First-principles data

Calculations on vacancy-mediated Co diffusion in ZrN (Fm-3m, No. 225) (substituting for N, as a complex with a vacant N site) with optB86b-vdW on r²SCAN geometries (remark: not checked against measurements) yield a solute–vacancy binding energy (positive = attractive) of 0.02 eV.

Calculations on polar orthorhombic (Pca21) Hf0.5Zr0.5O2 with N on 6.25% of the anion sites and compensating vacancies on 3.12% of the O sites (stress-free, one quasi-random Hf16Zr16O58N4 cell, uniform polarization reversal with the polar and spacer layers swapping roles) with r²SCAN+rVV10 yield a mean displacement of the anion sublattice relative to the cation sublattice of 0.485 Å and an effective anion charge averaged over the switching path of -2.02 e.

With DD-RSH-CAM, we obtain for a substitutional As impurity at the N site (AsN) in Al3YN4 (Cm, No. 8) (ordered alloy, Wyckoff position 2a, coordinated by 4 Al at an average distance of 2.02 Å) an As–N nearest-neighbour bond length for charge +4 of 2.00 Å, a Δr(As) from the lattice site, q = +4 of 1.26 Å, an As–N nearest-neighbour bond length for charge +3 of 1.81 Å, a Δr(As) from the lattice site, q = +3 of 0.25 Å, an As–N nearest-neighbour bond length for charge +2 of 1.89 Å and a Δr(As) from the lattice site, q = +2 of 0.17 Å.

Calculations on the reaction F* + SiMe3(NMe2) → NMe2* + SiMe3F (SiMe3(NMe2) = (dimethylamino)trimethylsilane) on amorphous Al2O3 with 7.2 × 10¹⁴ F atoms/cm² (1.11 nm² of surface per supercell) with r²SCAN+rVV10 (remark: not checked against measurements; one patch of a glass that a learned potential made; other bonds change too; the slab has a lower form) yield a final-state energy with products adsorbed, relative to reactants at infinite separation of -0.38 eV, a reaction energy between isolated reactants and isolated products of 0.61 eV and a product desorption energy of 0.98 eV.

Calculations on gas-phase MoO2FCl fragmenting into MoO2F and atomic chlorine with CCSD(T)//ωB97X-D3(BJ) (remark: not checked against measurements; some of this molecule's thresholds have a large triples correction) yield an energy required to break the bond at T = 0 K of 4.23 eV.

With harmonic transition-state theory on RPBE//rev-vdW-DF2, we obtain for CH2CHCCH(ads) → CH2CHCC(ads) + H(ads) on CoAl(110) with mixed Al/Co termination a base-10 logarithm of the forward reaction rate constant in s⁻¹ at 200 °C of 5.5, a base-10 logarithm of the forward reaction rate constant in s⁻¹ at 300 °C of 7.0, a base-10 logarithm of the forward reaction rate constant in s⁻¹ at 400 °C of 8.1, a 300 °C reverse rate constant per site at unit coverages, log10(k/s⁻¹) of 5.0 and a log10 of the reactive sticking probability at 300 °C of 0.0.

With optB86b-vdW, we obtain for a bilayer of α-In2Se3-type Ga2Se3 (fourfold side down) on α-In2Se3-type Ga2Se3 (fourfold side up) in AcBbA BaAcB stacking (anion positions in capital letters, lowest atomic plane first) (remark: not checked against measurements) a rigid-layer shear (C) mode frequency of 11.4 1/cm and a wavenumber of the rigid-layer breathing mode of 22.9 1/cm.

Calculations on a substitutional Rh impurity at the Ti site (RhTi) in anatase (TiO2) with DD-RSH-CAM yield a Rh–O nearest-neighbour bond length for charge -1 of 2.01 Å and a Δr(Rh) from the lattice site, q = -1 of 0.00 Å.

Calculations on a lone Cu adatom on an Sb-doped Cu(111) surface (1/4 of top-layer sites substituted) with transition-state theory on PBEsol with r²SCAN+rVV10's prefactor (remark: not checked against measurements; the added element's arrangement is assumed; the prefactor is assumed, and may be tenfold off) yield an adatom-surface atom exchange rate per path at 25 °C of 0.12 s⁻¹, an adatom-surface atom exchange rate per path at 100 °C of 53 s⁻¹, an adatom-surface atom exchange rate per path at 250 °C of 56000 s⁻¹ and an adatom-surface atom exchange rate per path at 400 °C of 2.7e+06 s⁻¹.

Calculations on butanethiol adsorbed on Si(100) (2×1) reconstructed surface with every dimer atom capped by one H (at a gas pressure of 10 Pa, in a 1.18 nm² simulation cell) with transition-state theory on r²SCAN+rVV10 (remark: not checked against measurements) yield a log10 of the equilibrium fractional coverage of the molecular (non-dissociated) precursor state at 250 °C, ignoring its reactions of -9.8.

Calculations on Ta substituting for Ru at the (10-11) coherent twin boundary in Ru (P6_3/mmc, No. 194) with DFT (r2SCAN) (remark: not checked against measurements; the reference site may not be converged) yield a segregation energy E_seg at the fault-plane site with the smaller atomic volume, negative if segregation is favourable of 0.194 eV and a minimum segregation energy among sites near the fault, negative if attractive of -0.364 eV.

Calculations on the coincidence interface of Rh(111) with bcc Ta(110) (matched at 6:5 surface cells, rotated by 19.5°, Ta strained by -0.4% and -2.4%) with r²SCAN+rVV10 (remark: not checked against measurements; an idealized interface) yield a cleavage work within the rhodium, leaving the interfacial rhodium layer attached of 4.25 J/m^2.

With r²SCAN+rVV10, we obtain for Hf0.5Zr0.5O2:Gd (Pca2₁, 6.25% cation-site substitution, 1.56% of O sites vacant for charge balance) ((111) film, -1% biaxial strain, Hf15Zr15Gd2O63 SQS cell, homogeneous polarization switching via the tetragonal phase) (remark: the tetragonal structure is distorted; 4f levels left out) a volume per cation at the transition state of 33.81 Å^3 and a calculated band gap (at the transition state) of 4.16 eV.

With r²SCAN-D4//ωB97X-D3(BJ), we obtain for the gas-phase dissociation GeCl3(dmp) → GeCl2(dmp) + Cl (dmp: 3-dimethylaminopropyl) (remark: not checked against measurements) an energy required to break the bond at T = 0 K of 3.63 eV.

Calculations on wurtzite GaN (P63mc) (300 K, relaxation-time approximation) with HSE06 (partly with r²SCAN force constants) + Boltzmann transport (3- and 4-phonon and isotope scattering) yield a phonon frequency at 10% cumulative lattice thermal conductivity of 1.0 THz, a phonon frequency at 50% cumulative lattice thermal conductivity of 3.3 THz and a phonon frequency at 90% cumulative lattice thermal conductivity of 6.6 THz.

With transition-state theory on PBE0-D3(BJ), we obtain for the gas-phase reaction Al(tBu)3 + NH3 → Al(tBu)2(NH2) + isobutane (remark: not checked against measurements; the barrier from the reactants' complex may be much higher) a log10 of the pseudo-first-order rate constant in s⁻¹ at 100 Pa of co-reactant and 200 °C of 2.2, a log10 of the pseudo-first-order rate constant in s⁻¹ at 100 Pa of co-reactant and 300 °C of 2.3 and a log10 of the pseudo-first-order rate constant in s⁻¹ at 100 Pa of co-reactant and 400 °C of 2.3.

With CCSD(T)//ωB97X-D3(BJ), we obtain for the C2F2 + F⁻ channel of DEA to gaseous C2F3 (parent molecule: trifluorovinyl radical) (remark: not checked against measurements) a thermochemical reaction threshold ΔE(0 K) of -0.23 eV.

With DFT (r2SCAN), we obtain for 3C-SiC (F-43m) with Ga on 3.12% of the Si sites (1.5×10²¹ cm⁻³) (periodic array of neutral dopants, at the undoped r2SCAN lattice) (remark: not checked against measurements) a mean lattice strain Δa/a on cell relaxation of 0.214 %, a lattice strain Δa/a_0 normalised by the number of dopant atoms per unit volume of 1.42 Å^3 and a calculated lattice-strain contribution to the doping-induced band gap change of 0.004 eV.

With r²SCAN+rVV10, we obtain for a neutral Zn atom on Ga's site in H-terminated GaN(0001)-(2×2) with N adatoms (slab model with a 1.05 nm² lateral cell) (remark: this method missed its lab check; includes a rearrangement of the surface; the polar slab has an unscreened field) a segregation energy from the fifth atomic layer to the top atomic layer (a site that bears an adatom) (negative if favourable) of -0.85 eV.

With scalar-relativistic r²SCAN, we obtain for a two-atom system of uncharged Fe and Y in free space (lowest-energy state found, μ > 0 for Y(δ+) polarity) a dipole moment μ at an interatomic distance of 2 Å of 2.67 D.

With DFT (r2SCAN), we obtain for an H atom (neighbours Zn at 1.59 Å (which has 3 O), Zn at 1.72 Å (3 O); nearest O at 2.45 and 2.66 Å) at interstitial H (charge 0; as H on metal; nearest metals Zn at 1.6 Å, Zn at 1.7 Å, Zn at 2.6 Å, Zn at 2.7 Å and Ga at 3.3 Å) in amorphous oxide of Ga and Zn in the atomic ratio 1:5 (remark: a learned potential made the glass; the structure isn't a minimum in HSE06; this form is never the stable one in HSE06) an isotropic ¹H HFCC of 322 MHz, a smallest-magnitude principal value of the ¹H hyperfine tensor of 320 MHz, a ¹H hyperfine coupling tensor principal component (intermediate in magnitude) of 321 MHz and a principal value of A(¹H) with the largest magnitude of 324 MHz.

With r²SCAN+rVV10, we obtain for the reaction aniline → NHPh* + H* (dissociative adsorption) on Mo(110) surface, no adsorbates or surface termination groups (slab model with a 1.12 nm² lateral cell) a TS bond length of the H–N bond that is cleaved of 1.40 Å and a lower bound on the TS imaginary frequency of 1365 1/cm.

Calculations on the reaction Rh(EtCp)(cod)* → Rh(cod)* + (EtCp)* on Rh(111) (cod: 1,5-cyclooctadiene) with RPBE//rev-vdW-DF2 (remark: the path may rise further; only an estimate, as no saddle converged) yield an E_TS relative to the gas-phase reactant of 1.12 eV.

Calculations on substitutional titanium (Ti_Ga) with additional hydrogen near the a-Al2O3/a-InGa3Zn2O8 heterointerface (2.2 angstroms inside the InGa3Zn2O8 (amorphous) from interface 1) with TASK (remark: one site in one model; shallow levels aren't counted) yield a thermodynamically stable charge state with E_F at the valence band maximum of amorphous InGa3Zn2O8 of 2 e and a charge state of lowest formation energy at the conduction band minimum of amorphous InGa3Zn2O8 of 0.00 e.